{"formula": "amorphous InGaZnO4 surface model (OH coverage = 6.9 nm⁻²)", "case": "gain peak (mostly the antisymmetric deformation of CH3 bonded to Si) in the infrared difference spectrum (after less before, reacting groups only, field normal to the surface, 20 cm-1 line width) of the step O-H* + SiMe3(NMe2) → O-SiMe3* + HNMe2, cell area 1.2 nm²", "xc": "r2SCAN+rVV10", "remark": "not checked against measurements; one small patch, and a learned potential made the glass; the product may have lower forms", "IR intensity increase ΔI per cell, as one line of the same peak height [km/mol]": 3.9}
{"formula": "AlN", "case": "Sc at the Al position next to Y at the Al position, charge 0, atom: N with 2 Al at 1.84 Å, 1 Sc at 2.04 Å and 1 Y at 2.16 Å, 2.0 Å from the defect", "xc": "HSE06 ΔSCF on r2SCAN geometries", "remark": "such values missed their lab check", "N 1s core-level shift (CLS) referenced to the ideal bulk crystal [eV]": -0.74}
{"formula": "monoclinic HfO2(001) between TaN(001) electrodes", "case": "N atom (bonded to 1 Hf at 2.15 Å and 4 Ta at 2.26 to 2.32 Å; 2.7 Å from the defect's centre; 1.0 Å outside the electrode's outer plane) at interstitial H (1.8 Å into the monoclinic HfO2(001) from the electrode's outer plane) in a stack", "xc": "LAK ΔSCF on r2SCAN geometries", "remark": "atoms' shifts narrowly missed their lab check; one small model of the interface; the stack has a lower, rebuilt form", "Fermi-level-referenced N 1s binding energy (calibrated with one measured line) [eV]": 397.38, "N 1s BE shift vs. the mean BE inside the defect-free electrode [eV]": -0.26}
{"formula": "the aqueous oxidation of the Ga-P bond of Ga(OH)2(H2O)-PH2 (a cluster model of GaP) by H2O2", "case": "no further explicit waters, etchant at 1 mol/L, multistep oxidation", "xc": "PBE0-D3(BJ)/SMD//B3LYP-D4", "remark": "this method missed its lab check; includes the metal's uptake of water; the metal may hold too few waters", "product-complex free energy at 25 °C, referenced to the free reactants [kJ mol⁻¹]": -339.2}